Computed values

Task: estimate the AM05 result for In2NP (space group P3m1) (P3m1 site ordering, fraction of unlike pairs = 38%) (remark: doubtful: it includes the strain energy of another functional's geometry).
Answer: energy relative to the P3m1 order with 25% unlike pairs 7.926 meV/atom

Task: estimate the PET-OMAD-S (machine-learned potential) result for ordered Ga0.5Al0.5N (space group P3m1) (P3m1 site ordering, fraction of unlike pairs = 50%).
Answer: energy relative to the P3m1 order with 25% unlike pairs -0.060 meV/atom